GaRh4Ti3 (space group Pmma, no. 51) by r²SCAN => density of states at the Fermi level 0.75 per eV per atom
TiHfMg (space group P4/nmm, no. 129) by r²SCAN => density of states at the Fermi level 0.67 per eV per atom
MoTi2Si2 (space group P4/mbm, no. 127) by r²SCAN => density of states at the Fermi level 0.33 per eV per atom
ZnAuAg6Ba2 (space group C2/m, no. 12) by r²SCAN => density of states at the Fermi level 0.46 per eV per atom
MnBi2Ba3O9 (space group P-3m1, no. 164) by r²SCAN+U => density of states at the Fermi level 0.072 per eV per atom
In3RhMg (space group Cmcm, no. 63) by r²SCAN => density of states at the Fermi level 0.37 per eV per atom
BaLa5Zn4 (space group P4/mmm) by r²SCAN => density of states at the Fermi level 0.95 per eV per atom
Sr2Ir4InSn3 (space group P-4m2) by r²SCAN => density of states at the Fermi level 0.43 per eV per atom
AlCo2Ho6 (space group Immm, no. 71) by r²SCAN => density of states at the Fermi level 0.63 per eV per atom
SnSr4SbO (space group Cmcm, no. 63) by r²SCAN+rVV10 => density of states at the Fermi level 0.48 per eV per atom
SnZn4Ca5 (space group P4/mmm, no. 123) by r²SCAN => density of states at the Fermi level 0.58 per eV per atom
Cu5Pd6Ta (space group Cmmm, no. 65) by r²SCAN => density of states at the Fermi level 0.29 per eV per atom
Pd3Cu2Ag (space group P4/mmm) by r²SCAN => density of states at the Fermi level 0.47 per eV per atom
AlTi3B4 (space group Pmmm, no. 47) by r²SCAN => density of states at the Fermi level 0.35 per eV per atom
Sc6AuSe5 (space group C2/m, no. 12) by r²SCAN => density of states at the Fermi level 0.33 per eV per atom
V3TiS8 (space group P6_3mc, no. 186) by r²SCAN => density of states at the Fermi level 0.18 per eV per atom